Relaxed structures from a DFT study of Al substituting for Si at the coincidence interface of Pnma NiSi(010) with Ta-terminated WC-type TaN(0001)

They can include metastable forms and reference structures, such as a clean host or a free molecule. Learned potentials proposed many of the starting structures, and made any amorphous part.

A periodic cell (AlN57Ni72Si71Ta76), relaxed in r2SCAN with the first 58 atoms held:
277
Lattice="5.1101 5.5699 0 -15.3303 11.1397 0 -0.7997 1.3897 23.2833" pbc="T T T"
Ni -5.706 10.782 0.133
Si 3.203 4.311 0.188
Ni 1.537 6.147 0.25
Si -11.714 9.911 0.244
Ni -13.407 11.469 0.21
Si -9.02 13.521 0.212
Ni -1.057 0.913 0.331
Si 0.641 2.353 0.281
Si -1.726 4.547 0.31
Si -9.802 7.371 0.289
Si -7.123 8.72 0.261
Ni -8.191 11.133 0.304
Ni -10.764 12.067 0.304
Ni -5.947 6.6 0.428
Ni -0.877 6.773 0.406
Si -4.217 8.342 0.368
Si -1.801 9.191 0.352
Ni -3.2 11.145 0.428
Ni -3.438 6.082 0.469
Si 0.846 8.458 0.471
N -1.903 2.437 19.924
N 2.139 5.364 19.903
N 0.242 7.666 19.917
N -12.416 11.509 19.925
N -9.488 11.824 19.906
N -6.497 12.125 19.926
N -14.309 13.854 19.919
N -11.359 14.149 19.904
N -8.415 14.457 19.9
N -10.294 16.795 19.917
N -3.801 4.75 19.964
N -0.84 5.051 19.951
N -5.695 7.109 19.98
N -2.747 7.384 19.996
N -10.554 9.184 19.959
N -7.588 9.476 19.951
N -4.634 9.766 19.971
N -1.7 10.045 20.001
N -3.565 12.411 19.983
Ta 1.862 7.042 21.324
Ta -7.904 11.197 21.326
Ta -9.766 13.466 21.331
Ta -0.34 1.745 21.382
Ta 0.819 4.392 21.363
Ta -4.139 6.348 21.449
Ta -1.116 6.737 21.421
Ta -5.986 8.781 21.414
Ta -0.087 9.301 21.376
Ta -4.951 11.445 21.409
Ta -12.706 13.131 21.354
Ta -6.839 13.784 21.362
Ta -11.604 15.769 21.408
Ta -8.736 16.132 21.385
Ta -2.147 4.115 21.474
Ta -7.13 6.185 21.466
Ta -8.928 8.512 21.467
Ta -3.072 9.076 21.471
Ta -10.824 10.837 21.452
Ni -10.8 14.221 1.746
Si -7.134 12.459 1.816
Si -12.504 12.711 1.828
Si -9.955 16.372 1.752
Ni -0.778 3.146 1.949
Ni 1.778 3.714 1.895
Si 0.142 5.341 1.931
Si -9.842 10.75 1.919
Ni -8.216 14.824 1.862
Si 2.618 7.215 1.952
Ni -10.764 8.618 1.972
Ni -3.253 3.896 2.146
Si -4.982 5.383 2.103
Si -7.454 6.956 2.128
Ni -5.751 8.603 2.129
Si -2.36 7.157 2.156
Ni -0.658 8.701 2.222
Ni -8.221 9.202 2.2
Si -4.845 10.789 2.187
Ni -3.189 9.303 2.26
Ni -0.76 0.94 3.454
Si 3.485 4.316 3.45
Ni -13.489 11.398 3.506
Ni -10.901 12.096 3.49
Si -9.21 13.593 3.498
Si 0.93 2.44 3.55
Ni 1.794 5.864 3.616
Si -11.782 9.9 3.572
Ni -8.344 11.408 3.634
Si -1.6 4.413 3.702
Ni -0.74 6.571 3.747
Si -9.284 7.979 3.734
Ni -3.319 5.885 3.808
Si 0.946 8.078 3.777
Si -6.687 9.848 3.81
Ni -5.843 12.058 3.769
Ni -5.87 6.537 3.884
Si -4.21 8.059 3.865
Si -1.596 9.93 3.873
Ni -3.307 11.385 3.867
Ni -10.856 14.203 5.138
Si -9.998 16.389 5.134
Ni -0.617 3.078 5.241
Ni 1.932 3.728 5.221
Si 2.816 7.137 5.236
Si -10.013 10.827 5.232
Si -12.525 12.681 5.158
Ni -8.31 14.875 5.209
Si 0.269 5.27 5.332
Ni -10.892 8.629 5.329
Si -7.469 12.693 5.314
Ni -3.183 3.766 5.405
Ni -8.346 9.285 5.378
Si -4.891 5.261 5.511
Si -7.471 7.108 5.525
Si -2.319 7.142 5.458
Ni -0.631 8.65 5.495
Ni -3.219 9.296 5.535
Si -4.93 10.791 5.491
Ni -5.784 8.621 5.569
Ni -0.697 0.962 6.817
Ni -13.497 11.427 6.824
Si 0.957 2.489 6.92
Si -1.514 4.39 6.948
Ni 1.914 5.854 6.921
Ni -8.486 11.421 6.945
Ni -10.984 12.102 6.897
Si -9.313 13.638 6.869
Si -11.768 15.435 6.859
Si -9.376 8.003 7.048
Si -11.815 9.901 6.959
Ni -3.244 5.836 7.106
Ni -0.637 6.542 7.05
Si 1.05 8.044 7.1
Ni -5.947 12.088 7.094
Ni -5.853 6.506 7.206
Si -4.157 8.03 7.24
Si -6.844 9.884 7.169
Si -1.607 9.868 7.225
Ni -3.327 11.365 7.157
Si -10.01 16.438 8.442
Ni 2.019 3.716 8.504
Ni -8.328 14.927 8.515
Ni -0.553 3.224 8.559
Si 2.984 7.045 8.597
Si -10.045 10.892 8.615
Si -12.569 12.652 8.572
Si -7.658 12.728 8.626
Ni -10.824 14.197 8.575
Ni -3.035 3.743 8.689
Si 0.487 5.341 8.727
Si -2.203 7.022 8.735
Ni -8.471 9.193 8.693
Si -4.815 5.221 8.822
Si -7.531 7.096 8.836
Ni -11.025 8.633 8.777
Ni -5.845 8.626 8.81
Ni -0.504 8.584 8.804
Si -4.964 10.874 8.755
Ni -3.215 9.284 8.902
Ni -13.656 11.412 10.164
Al 0.858 2.632 10.406
Ni 2.272 5.549 10.419
Ni -3.202 5.641 10.426
Ni -5.871 6.539 10.437
Ni -11.121 12.132 10.359
Si -1.126 4.671 10.506
Si -9.766 7.663 10.501
Si -12.042 9.913 10.519
Ni -6.493 11.967 10.511
Si -12.029 14.541 10.485
Si -9.474 14.72 10.477
Ni -1.775 2.449 10.624
Si 4.486 6.009 10.595
Ni 0.112 6.647 10.563
Si -4.233 7.953 10.592
Si -7.319 9.698 10.615
Si -1.46 9.994 10.62
Ni -3.213 11.497 10.576
Si -8.822 12.175 10.644
Si 1.129 8.753 10.661
Ni -9.718 9.939 10.704
Ni -2.028 7.85 10.78
Ni -5.057 9.974 10.761
Ta -12.731 13.185 12.647
Ta 0.72 4.412 12.681
Ta 1.79 6.994 12.7
Ta -13.789 10.53 12.682
Ta -9.751 13.486 12.72
Ta -6.706 13.802 12.663
Ta -11.656 15.835 12.739
Ta -0.345 1.767 12.782
Ta -2.305 4.079 12.758
Ta -7.027 6.115 12.788
Ta -4.097 6.427 12.775
Ta -1.189 6.636 12.777
Ta -8.818 8.509 12.775
Ta -5.963 8.749 12.771
Ta -3.069 9.158 12.754
Ta -0.123 9.335 12.782
Ta -10.802 10.908 12.766
Ta -7.833 11.163 12.782
Ta -4.902 11.481 12.77
N -1.949 2.413 14.191
N 1.024 2.733 14.179
N -3.854 4.762 14.236
N -0.882 5.036 14.209
N 2.09 5.359 14.167
N -8.636 6.832 14.237
N -5.687 7.108 14.246
N -2.766 7.416 14.216
N 0.186 7.67 14.198
N -10.506 9.189 14.18
N -7.536 9.474 14.237
N -4.641 9.775 14.222
N -1.694 10.051 14.246
N -12.425 11.51 14.165
N -9.438 11.82 14.21
N -6.476 12.128 14.204
N -11.363 14.155 14.161
N -8.36 14.46 14.157
N -10.273 16.794 14.183
Ta -0.329 1.741 15.618
Ta -2.223 4.075 15.636
Ta 0.743 4.376 15.599
Ta -1.15 6.714 15.642
Ta 1.815 7.012 15.608
Ta -8.922 8.496 15.645
Ta -10.81 10.84 15.619
Ta -7.843 11.14 15.636
Ta -4.891 11.429 15.649
Ta -12.701 13.177 15.588
Ta -9.733 13.48 15.602
Ta -6.768 13.78 15.601
Ta -11.625 15.812 15.604
Ta -8.661 16.113 15.597
Ta -7.052 6.143 15.671
Ta -4.1 6.427 15.66
Ta -5.97 8.784 15.659
Ta -3.026 9.069 15.657
Ta -0.072 9.352 15.651
N 2.096 5.353 17.044
N -12.425 11.518 17.045
N -14.306 13.863 17.046
N -11.351 14.154 17.038
N -8.387 14.457 17.04
N -10.272 16.789 17.048
N -1.938 2.425 17.061
N -3.826 4.762 17.095
N -0.866 5.056 17.074
N -5.702 7.115 17.11
N -2.753 7.405 17.103
N 0.207 7.696 17.076
N -10.541 9.181 17.066
N -7.58 9.471 17.087
N -4.623 9.759 17.101
N -1.675 10.044 17.11
N -9.465 11.816 17.056
N -6.501 12.118 17.069
N -3.546 12.405 17.102
Ta -0.326 1.745 18.495
Ta -2.207 4.083 18.532
Ta 0.754 4.378 18.497
Ta -1.136 6.716 18.53
Ta 1.831 7.016 18.489
Ta -8.934 8.497 18.54
Ta -5.977 8.78 18.544
Ta -0.06 9.354 18.532
Ta -10.821 10.835 18.514
Ta -7.859 11.133 18.502
Ta -4.899 11.426 18.535
Ta -12.702 13.177 18.483
Ta -9.746 13.477 18.478
Ta -6.783 13.777 18.502
Ta -11.624 15.815 18.491
Ta -8.666 16.111 18.492
Ta -7.055 6.139 18.562
Ta -4.095 6.423 18.555
Ta -3.019 9.065 18.561

A periodic cell (AlN57Ni72Si71Ta76), relaxed in r2SCAN with the first 58 atoms held:
277
Lattice="5.1101 5.5699 0 -15.3303 11.1397 0 -0.7997 1.3897 23.2833" pbc="T T T"
Ni -5.706 10.782 0.133
Si 3.203 4.311 0.188
Ni 1.537 6.147 0.25
Si -11.714 9.911 0.244
Ni -13.407 11.469 0.21
Si -9.02 13.521 0.212
Ni -1.057 0.913 0.331
Si 0.641 2.353 0.281
Si -1.726 4.547 0.31
Si -9.802 7.371 0.289
Si -7.123 8.72 0.261
Ni -8.191 11.133 0.304
Ni -10.764 12.067 0.304
Ni -5.947 6.6 0.428
Ni -0.877 6.773 0.406
Si -4.217 8.342 0.368
Si -1.801 9.191 0.352
Ni -3.2 11.145 0.428
Ni -3.438 6.082 0.469
Si 0.846 8.458 0.471
N -1.903 2.437 19.924
N 2.139 5.364 19.903
N 0.242 7.666 19.917
N -12.416 11.509 19.925
N -9.488 11.824 19.906
N -6.497 12.125 19.926
N -14.309 13.854 19.919
N -11.359 14.149 19.904
N -8.415 14.457 19.9
N -10.294 16.795 19.917
N -3.801 4.75 19.964
N -0.84 5.051 19.951
N -5.695 7.109 19.98
N -2.747 7.384 19.996
N -10.554 9.184 19.959
N -7.588 9.476 19.951
N -4.634 9.766 19.971
N -1.7 10.045 20.001
N -3.565 12.411 19.983
Ta 1.862 7.042 21.324
Ta -7.904 11.197 21.326
Ta -9.766 13.466 21.331
Ta -0.34 1.745 21.382
Ta 0.819 4.392 21.363
Ta -4.139 6.348 21.449
Ta -1.116 6.737 21.421
Ta -5.986 8.781 21.414
Ta -0.087 9.301 21.376
Ta -4.951 11.445 21.409
Ta -12.706 13.131 21.354
Ta -6.839 13.784 21.362
Ta -11.604 15.769 21.408
Ta -8.736 16.132 21.385
Ta -2.147 4.115 21.474
Ta -7.13 6.185 21.466
Ta -8.928 8.512 21.467
Ta -3.072 9.076 21.471
Ta -10.824 10.837 21.452
Ni -10.798 14.221 1.744
Si -7.132 12.457 1.816
Si -12.501 12.71 1.829
Si -9.953 16.372 1.752
Ni -0.775 3.147 1.944
Ni 1.781 3.715 1.895
Si 0.142 5.342 1.932
Si 2.624 7.218 1.948
Si -9.843 10.753 1.922
Ni -8.215 14.823 1.863
Ni -10.765 8.62 1.973
Ni -3.25 3.898 2.145
Si -4.975 5.383 2.105
Si -7.462 6.958 2.124
Ni -5.753 8.604 2.129
Si -2.359 7.147 2.167
Ni -0.657 8.697 2.222
Ni -8.223 9.203 2.201
Si -4.849 10.786 2.188
Ni -3.193 9.298 2.256
Si 3.495 4.313 3.449
Ni -0.756 0.94 3.455
Si 0.931 2.44 3.547
Ni -13.488 11.398 3.508
Ni -10.9 12.097 3.497
Si -9.213 13.598 3.504
Ni 1.805 5.863 3.604
Si -11.784 9.899 3.574
Ni -8.345 11.41 3.637
Si -1.593 4.41 3.702
Si -9.289 7.98 3.737
Ni -3.315 5.883 3.83
Ni -0.732 6.57 3.759
Si 0.955 8.076 3.773
Si -6.691 9.844 3.815
Ni -5.846 12.056 3.772
Ni -5.878 6.537 3.87
Si -4.214 8.057 3.866
Si -1.605 9.925 3.867
Ni -3.314 11.385 3.865
Si -9.997 16.39 5.136
Ni -0.605 3.08 5.245
Ni 1.948 3.728 5.21
Si 2.822 7.144 5.233
Si -10.012 10.826 5.234
Si -12.525 12.682 5.16
Ni -10.856 14.208 5.155
Ni -8.312 14.878 5.218
Si 0.298 5.255 5.316
Ni -10.896 8.631 5.334
Si -7.472 12.695 5.319
Ni -3.172 3.756 5.398
Ni -8.35 9.282 5.384
Si -4.922 5.24 5.483
Si -7.474 7.101 5.523
Si -2.316 7.159 5.465
Ni -0.626 8.653 5.491
Ni -3.224 9.297 5.533
Si -4.936 10.787 5.493
Ni -5.788 8.614 5.575
Ni -0.684 0.972 6.808
Ni -13.498 11.441 6.833
Si 0.958 2.518 6.928
Ni 1.937 5.885 6.936
Ni -8.486 11.423 6.948
Ni -10.982 12.109 6.894
Si -9.316 13.647 6.887
Si -11.791 15.438 6.881
Si -1.481 4.409 6.965
Ni -3.284 5.798 6.993
Ni -0.584 6.553 6.964
Si -11.822 9.908 6.964
Si -9.379 7.996 7.052
Si 1.058 8.088 7.128
Ni -5.952 12.085 7.098
Ni -5.867 6.489 7.196
Si -4.144 7.992 7.235
Si -1.624 9.832 7.25
Si -6.848 9.88 7.172
Ni -3.331 11.356 7.156
Si -10.017 16.446 8.438
Ni -8.334 14.944 8.533
Ni -0.481 3.276 8.644
Ni 1.987 3.731 8.573
Si 3.029 7.101 8.594
Si -10.045 10.892 8.613
Si -12.556 12.66 8.558
Si -7.658 12.737 8.627
Ni -10.848 14.213 8.596
Ni -2.978 3.816 8.698
Si 0.48 5.434 8.716
Ni -8.472 9.187 8.696
Si -4.805 5.227 8.798
Al -2.159 6.77 8.794
Si -7.534 7.082 8.837
Ni -11.03 8.641 8.779
Ni -5.846 8.607 8.806
Ni -0.499 8.6 8.843
Si -4.969 10.862 8.754
Ni -3.246 9.272 8.906
Ni -13.657 11.48 10.168
Ni 2.27 5.646 10.406
Ni -5.888 6.503 10.447
Ni -11.11 12.146 10.356
Si 0.868 2.567 10.451
Si -1.2 4.768 10.517
Si -9.776 7.673 10.499
Si -12.059 9.941 10.515
Ni -6.494 11.965 10.511
Si -12.085 14.591 10.495
Si -9.493 14.728 10.487
Ni -1.685 2.494 10.643
Ni -3.38 5.506 10.596
Si 4.494 5.997 10.585
Ni 0.08 6.677 10.572
Si -4.253 7.926 10.576
Si 1.206 8.68 10.638
Si -7.325 9.699 10.616
Si -1.537 9.965 10.583
Ni -3.233 11.504 10.586
Si -8.819 12.174 10.644
Ni -9.725 9.944 10.702
Ni -2.078 7.822 10.825
Ni -5.064 9.96 10.762
Ta 0.718 4.407 12.643
Ta -12.734 13.178 12.627
Ta 1.798 6.992 12.7
Ta -0.107 9.349 12.746
Ta -13.792 10.525 12.689
Ta -9.749 13.478 12.727
Ta -6.71 13.802 12.661
Ta -11.65 15.834 12.732
Ta -0.342 1.759 12.786
Ta -2.292 4.075 12.777
Ta -7.034 6.113 12.787
Ta -4.109 6.448 12.807
Ta -1.191 6.642 12.792
Ta -8.822 8.507 12.775
Ta -5.97 8.752 12.776
Ta -3.077 9.163 12.76
Ta -10.805 10.908 12.767
Ta -7.837 11.162 12.783
Ta -4.907 11.479 12.771
N -1.942 2.408 14.197
N 1.022 2.73 14.168
N -3.853 4.768 14.235
N -0.879 5.035 14.211
N 2.085 5.354 14.156
N -8.639 6.832 14.238
N -2.763 7.421 14.232
N 0.188 7.677 14.191
N -10.509 9.187 14.179
N -7.541 9.475 14.239
N -4.645 9.776 14.225
N -1.692 10.049 14.241
N -12.425 11.511 14.161
N -9.439 11.819 14.212
N -6.479 12.129 14.204
N -11.366 14.151 14.154
N -8.36 14.457 14.159
N -10.272 16.79 14.186
N -5.694 7.111 14.255
Ta -0.329 1.739 15.618
Ta -2.222 4.075 15.639
Ta 0.744 4.374 15.591
Ta -1.147 6.716 15.644
Ta 1.814 7.011 15.607
Ta -8.924 8.496 15.645
Ta -0.072 9.353 15.643
Ta -10.811 10.839 15.62
Ta -7.845 11.14 15.637
Ta -12.701 13.177 15.584
Ta -9.735 13.479 15.604
Ta -6.77 13.779 15.601
Ta -11.627 15.81 15.601
Ta -8.662 16.112 15.597
Ta -7.054 6.143 15.672
Ta -4.101 6.428 15.669
Ta -5.973 8.785 15.663
Ta -3.026 9.071 15.661
Ta -4.893 11.43 15.651
N 2.095 5.351 17.041
N -12.426 11.518 17.044
N -14.306 13.863 17.043
N -11.353 14.153 17.035
N -8.388 14.456 17.041
N -10.273 16.788 17.047
N -1.938 2.424 17.061
N -3.827 4.761 17.095
N -0.864 5.056 17.074
N -5.704 7.115 17.113
N -2.751 7.407 17.107
N 0.208 7.697 17.074
N -10.542 9.181 17.066
N -7.582 9.471 17.088
N -4.624 9.76 17.102
N -1.674 10.044 17.11
N -9.467 11.815 17.057
N -6.502 12.119 17.069
N -3.547 12.405 17.102
Ta -0.326 1.744 18.495
Ta -2.206 4.083 18.533
Ta 0.754 4.378 18.495
Ta -1.136 6.716 18.531
Ta 1.831 7.015 18.488
Ta -8.934 8.497 18.541
Ta -5.977 8.78 18.545
Ta -0.06 9.354 18.531
Ta -10.822 10.835 18.515
Ta -7.86 11.133 18.502
Ta -4.9 11.426 18.536
Ta -12.703 13.177 18.482
Ta -9.747 13.477 18.478
Ta -6.783 13.777 18.503
Ta -11.625 15.815 18.49
Ta -8.667 16.111 18.492
Ta -7.055 6.139 18.562
Ta -4.094 6.423 18.557
Ta -3.019 9.065 18.562

A periodic cell (AlN57Ni72Si71Ta76), relaxed in r2SCAN with the first 58 atoms held:
277
Lattice="5.1101 5.5699 0 -15.3303 11.1397 0 -0.7997 1.3897 23.2833" pbc="T T T"
Ni -5.706 10.782 0.133
Si 3.203 4.311 0.188
Ni 1.537 6.147 0.25
Si -11.714 9.911 0.244
Ni -13.407 11.469 0.21
Si -9.02 13.521 0.212
Ni -1.057 0.913 0.331
Si 0.641 2.353 0.281
Si -1.726 4.547 0.31
Si -9.802 7.371 0.289
Si -7.123 8.72 0.261
Ni -8.191 11.133 0.304
Ni -10.764 12.067 0.304
Ni -5.947 6.6 0.428
Ni -0.877 6.773 0.406
Si -4.217 8.342 0.368
Si -1.801 9.191 0.352
Ni -3.2 11.145 0.428
Ni -3.438 6.082 0.469
Si 0.846 8.458 0.471
N -1.903 2.437 19.924
N 2.139 5.364 19.903
N 0.242 7.666 19.917
N -12.416 11.509 19.925
N -9.488 11.824 19.906
N -6.497 12.125 19.926
N -14.309 13.854 19.919
N -11.359 14.149 19.904
N -8.415 14.457 19.9
N -10.294 16.795 19.917
N -3.801 4.75 19.964
N -0.84 5.051 19.951
N -5.695 7.109 19.98
N -2.747 7.384 19.996
N -10.554 9.184 19.959
N -7.588 9.476 19.951
N -4.634 9.766 19.971
N -1.7 10.045 20.001
N -3.565 12.411 19.983
Ta 1.862 7.042 21.324
Ta -7.904 11.197 21.326
Ta -9.766 13.466 21.331
Ta -0.34 1.745 21.382
Ta 0.819 4.392 21.363
Ta -4.139 6.348 21.449
Ta -1.116 6.737 21.421
Ta -5.986 8.781 21.414
Ta -0.087 9.301 21.376
Ta -4.951 11.445 21.409
Ta -12.706 13.131 21.354
Ta -6.839 13.784 21.362
Ta -11.604 15.769 21.408
Ta -8.736 16.132 21.385
Ta -2.147 4.115 21.474
Ta -7.13 6.185 21.466
Ta -8.928 8.512 21.467
Ta -3.072 9.076 21.471
Ta -10.824 10.837 21.452
Ni -10.804 14.224 1.745
Si -7.115 12.45 1.807
Si -12.509 12.716 1.826
Si -9.958 16.377 1.752
Ni -0.776 3.148 1.947
Ni 1.777 3.719 1.895
Si 0.141 5.345 1.934
Si -9.851 10.75 1.916
Ni -8.221 14.832 1.855
Si 2.619 7.216 1.952
Ni -10.767 8.62 1.974
Ni -3.246 3.896 2.143
Si -4.973 5.38 2.1
Si -7.453 6.957 2.128
Ni -5.75 8.602 2.129
Si -2.352 7.153 2.16
Ni -0.651 8.698 2.222
Ni -8.225 9.201 2.191
Si -4.843 10.786 2.194
Ni -3.183 9.303 2.259
Ni -0.761 0.944 3.455
Si 3.483 4.317 3.453
Ni -13.499 11.407 3.507
Ni -10.91 12.105 3.486
Si -9.226 13.607 3.49
Si 0.927 2.448 3.551
Ni 1.797 5.87 3.62
Si -11.794 9.911 3.563
Ni -8.35 11.412 3.607
Si -1.592 4.411 3.705
Si -9.28 7.982 3.735
Ni -3.308 5.881 3.812
Ni -0.73 6.571 3.757
Si 0.957 8.086 3.784
Si -6.694 9.848 3.805
Ni -5.84 12.056 3.785
Ni -5.856 6.535 3.874
Si -4.197 8.054 3.86
Si -1.583 9.93 3.871
Ni -3.298 11.383 3.868
Si -10.01 16.396 5.137
Ni 1.934 3.732 5.222
Si 2.825 7.139 5.244
Si -10.018 10.826 5.215
Si -12.529 12.684 5.16
Ni -10.864 14.211 5.151
Ni -8.327 14.889 5.208
Ni -0.611 3.083 5.253
Si 0.276 5.272 5.344
Ni -10.904 8.647 5.304
Si -7.517 12.724 5.265
Ni -3.163 3.768 5.423
Ni -8.346 9.292 5.382
Si -4.874 5.262 5.511
Si -7.451 7.13 5.497
Si -2.312 7.144 5.461
Ni -0.616 8.65 5.495
Ni -3.201 9.288 5.527
Si -4.914 10.772 5.49
Ni -5.769 8.62 5.553
Ni -0.691 0.963 6.824
Ni -13.499 11.429 6.829
Si 0.953 2.506 6.933
Ni 1.922 5.866 6.939
Ni -8.497 11.429 6.919
Ni -10.983 12.099 6.889
Ni -6 12.136 6.932
Si -9.318 13.644 6.885
Si -11.791 15.427 6.885
Si -1.479 4.381 6.991
Si -9.376 7.971 7.032
Si -11.823 9.891 6.958
Ni -3.226 5.844 7.112
Ni -0.627 6.553 7.053
Si 1.058 8.059 7.116
Si -6.835 9.904 7.149
Ni -3.275 11.369 7.076
Ni -5.833 6.511 7.193
Si -1.593 9.868 7.225
Si -4.164 8.063 7.258
Si -10.008 16.43 8.442
Ni -8.324 14.918 8.536
Ni 1.995 3.709 8.572
Si 3.007 7.077 8.604
Si -10.03 10.881 8.601
Si -12.552 12.642 8.552
Si -7.631 12.686 8.617
Ni -10.841 14.199 8.599
Ni -0.489 3.254 8.663
Ni -3.008 3.76 8.699
Si 0.499 5.401 8.746
Si -2.206 7.05 8.729
Ni -8.463 9.186 8.664
Si -4.811 5.235 8.817
Si -7.536 7.064 8.816
Ni -11.015 8.597 8.755
Ni -5.872 8.63 8.818
Ni -0.495 8.598 8.816
Al -4.99 11.06 8.76
Ni -3.199 9.299 8.913
Ni -13.649 11.464 10.167
Ni 2.286 5.614 10.417
Ni -3.222 5.66 10.426
Ni -5.864 6.536 10.448
Ni -11.123 12.121 10.351
Si 0.864 2.568 10.466
Si -1.143 4.732 10.513
Si -9.819 7.646 10.54
Si -12.055 9.906 10.51
Si -12.077 14.567 10.499
Si -9.488 14.728 10.491
Ni -1.735 2.474 10.646
Si 4.503 6.002 10.59
Ni 0.121 6.688 10.589
Si -4.243 7.976 10.578
Si -7.311 9.719 10.585
Si -1.486 10 10.614
Ni -3.206 11.531 10.614
Ni -6.563 11.985 10.583
Si -8.852 12.173 10.645
Si 1.165 8.768 10.664
Ni -9.721 9.923 10.687
Ni -2.038 7.852 10.786
Ni -5.062 9.985 10.787
Ta 0.721 4.402 12.649
Ta -12.735 13.172 12.632
Ta 1.796 6.992 12.701
Ta -13.794 10.523 12.689
Ta -9.758 13.478 12.731
Ta -6.718 13.805 12.678
Ta -11.651 15.832 12.733
Ta -0.35 1.761 12.789
Ta -2.305 4.083 12.761
Ta -7.021 6.114 12.799
Ta -4.1 6.431 12.774
Ta -1.192 6.637 12.781
Ta -8.816 8.503 12.771
Ta -5.965 8.75 12.772
Ta -3.07 9.159 12.757
Ta -0.123 9.331 12.774
Ta -10.802 10.902 12.761
Ta -7.843 11.155 12.786
Ta -4.908 11.483 12.779
N -1.947 2.411 14.192
N 1.02 2.729 14.171
N -3.855 4.763 14.234
N -0.88 5.034 14.204
N 2.087 5.354 14.158
N -8.636 6.831 14.241
N -2.766 7.416 14.218
N 0.188 7.669 14.197
N -10.508 9.185 14.183
N -7.539 9.471 14.24
N -4.643 9.774 14.225
N -1.693 10.049 14.249
N -12.426 11.509 14.161
N -9.443 11.817 14.214
N -6.483 12.126 14.207
N -11.369 14.15 14.157
N -8.365 14.456 14.164
N -10.274 16.79 14.187
N -5.686 7.109 14.251
Ta -0.33 1.739 15.618
Ta -2.223 4.074 15.635
Ta 0.743 4.373 15.591
Ta -1.149 6.713 15.641
Ta 1.814 7.01 15.607
Ta -8.923 8.495 15.646
Ta -0.072 9.351 15.649
Ta -10.812 10.838 15.62
Ta -7.846 11.138 15.638
Ta -12.703 13.175 15.586
Ta -9.737 13.478 15.606
Ta -6.771 13.778 15.605
Ta -11.628 15.809 15.602
Ta -8.663 16.111 15.598
Ta -7.052 6.142 15.674
Ta -4.1 6.426 15.66
Ta -5.971 8.783 15.661
Ta -3.026 9.069 15.659
Ta -4.892 11.428 15.652
N 2.094 5.35 17.041
N -12.427 11.517 17.045
N -14.307 13.862 17.043
N -11.354 14.153 17.037
N -8.389 14.456 17.043
N -10.274 16.788 17.048
N -1.939 2.424 17.061
N -3.826 4.761 17.094
N -0.865 5.055 17.072
N -5.702 7.114 17.112
N -2.752 7.404 17.104
N 0.207 7.695 17.075
N -10.542 9.18 17.067
N -7.581 9.47 17.089
N -4.624 9.759 17.102
N -1.674 10.043 17.111
N -9.468 11.814 17.058
N -6.502 12.117 17.071
N -3.546 12.404 17.103
Ta -0.326 1.744 18.495
Ta -2.207 4.083 18.532
Ta 0.753 4.378 18.495
Ta -1.136 6.715 18.53
Ta 1.831 7.015 18.488
Ta -8.934 8.497 18.541
Ta -5.977 8.779 18.544
Ta -0.06 9.353 18.532
Ta -10.822 10.834 18.515
Ta -7.86 11.133 18.503
Ta -4.9 11.425 18.536
Ta -12.703 13.177 18.483
Ta -9.748 13.476 18.479
Ta -6.784 13.777 18.504
Ta -11.625 15.815 18.491
Ta -8.667 16.111 18.493
Ta -7.055 6.139 18.563
Ta -4.094 6.423 18.555
Ta -3.019 9.064 18.562
